Simulation summary

- cubic LaMg (111)/cubic HfO2 (111): r2SCAN+rVV10 shortest film–substrate distance 2.02 Å, interfacial dipole -0.130 eV
- hexagonal V2AlC (0001)/monoclinic LaTaO4 (001): r2SCAN+rVV10 shortest film–substrate distance 1.95 Å, interfacial dipole 1.86 eV
- fcc Al (111)/rhombohedral NdAlO3 (10-11): r2SCAN+rVV10 shortest film–substrate distance 1.80 Å, interfacial dipole 1.21 eV
- β-Ta2N (11-2-1)/cubic InP (110): r2SCAN+rVV10 shortest film–substrate distance 2.52 Å, interfacial dipole -0.211 eV
- cubic Si (111)/paraelectric BaAl2O4 (0001): r2SCAN+rVV10 shortest film–substrate distance 1.75 Å
- fcc Pd (110)/emplectite BiCuS2 (100), lattice match 2: r2SCAN+rVV10 shortest film–substrate distance 2.27 Å, interfacial dipole 0.513 eV
- tetragonal HfH2 (101)/perovskite CaSnO3 (010): r2SCAN+rVV10 shortest film–substrate distance 1.93 Å, interfacial dipole -0.0691 eV
- B2 HoRh (111)/rhombohedral Ge4As2Te7 (0001): r2SCAN+rVV10 shortest film–substrate distance 2.64 Å, interfacial dipole -1.96 eV
- hexagonal Tc (0001)/X1-La2SiO5 (010): r2SCAN+rVV10 shortest film–substrate distance 2.06 Å, interfacial dipole 1.89 eV
- cubic PdCu3 (100)/rhombohedral CuAlO2 (01-12): r2SCAN+rVV10 shortest film–substrate distance 2.06 Å, interfacial dipole 0.515 eV
- P3121 BiPO4(10-10) on P42/nmc ZrO2(101): r2SCAN+rVV10 shortest film–substrate distance 2.03 Å
- fcc Au (100)/tetragonal SnF4 (001): r2SCAN+rVV10 shortest film–substrate distance 3.10 Å, interfacial dipole -1.84 eV
- Fd-3m PrPt2(110) on P-4m2 InGaP2(112) [zincblende (110)]: r2SCAN+rVV10 shortest film–substrate distance 2.30 Å, interfacial dipole -0.507 eV
- tetragonal TiH2 (112)/chalcopyrite AgGaTe2 (110): r2SCAN+rVV10 shortest film–substrate distance 2.30 Å, interfacial dipole -1.26 eV
- Pnma ZrGe(110) on Fm-3m MgSe(100): r2SCAN+rVV10 shortest film–substrate distance 2.79 Å, interfacial dipole -0.0174 eV
- cubic CoSi (100)/tetragonal BaZrN2 (001): r2SCAN+rVV10 shortest film–substrate distance 1.82 Å, interfacial dipole 3.84 eV
- Heusler Co2MnSn (111)/cubic C (111), lattice match 2: r2SCAN+rVV10 shortest film–substrate distance 2.00 Å
- fcc Ni (100)/tetragonal Sr2TiO4 (001): r2SCAN+rVV10 shortest film–substrate distance 2.01 Å, interfacial dipole 3.26 eV
- P4/mmm TiAl(101) on Pnma Cd2GeAs4(100): r2SCAN+rVV10 shortest film–substrate distance 2.50 Å, interfacial dipole -0.253 eV
- fcc Cu (100)/tetragonal Bi2O2Te (103): r2SCAN+rVV10 shortest film–substrate distance 2.05 Å, interfacial dipole 0.473 eV
- Fm-3m HfC(100) on Fm-3m CaO(100), fit 2: r2SCAN+rVV10 shortest film–substrate distance 2.16 Å, interfacial dipole 1.58 eV
- hexagonal TaS2 (0001)/tetragonal Cu2CdSnS4 (001): r2SCAN+rVV10 shortest film–substrate distance 2.27 Å, interfacial dipole 0.957 eV
- Fm-3m LaTe(100) on P4/nmm PbClF(001): r2SCAN+rVV10 shortest film–substrate distance 3.12 Å, interfacial dipole -0.867 eV
- tetragonal Zr2Ni (101)/trigonal PtS2 (0001): r2SCAN+rVV10 shortest film–substrate distance 2.12 Å, interfacial dipole -2.13 eV
- L21 Co2FeAl (110)/cubic TiNiSn (110): r2SCAN+rVV10 shortest film–substrate distance 2.44 Å, interfacial dipole 0.309 eV
- CsCl-type ThTe (100)/orthorhombic SrBi2Ta2O9 (100): r2SCAN+rVV10 shortest film–substrate distance 2.17 Å, interfacial dipole 1.40 eV
- monoclinic InTaO4 (010)/trigonal SiO2 (10-10): r2SCAN+rVV10 shortest film–substrate distance 1.69 Å
- cubic MgPd (110)/rhombohedral MoS2 (0001): r2SCAN+rVV10 shortest film–substrate distance 2.50 Å, interfacial dipole -0.600 eV
- CsCl-type YbIn (111)/rhombohedral MgB9N (0001): r2SCAN+rVV10 shortest film–substrate distance 2.42 Å, interfacial dipole -1.13 eV
- cubic VN (100)/cubic ZrOS (100): r2SCAN+rVV10 shortest film–substrate distance 2.11 Å, interfacial dipole 0.293 eV
- orthorhombic Hf3AlN (001)/rhombohedral BaTiO3 (11-20): r2SCAN+rVV10 shortest film–substrate distance 2.11 Å, interfacial dipole 0.215 eV
- hexagonal Pt2Si3 (0001)/hexagonal NiSb (0001), lattice match 4: r2SCAN+rVV10 shortest film–substrate distance 2.16 Å, Φ(Pt2Si3) − Φ(NiSb) -0.140 eV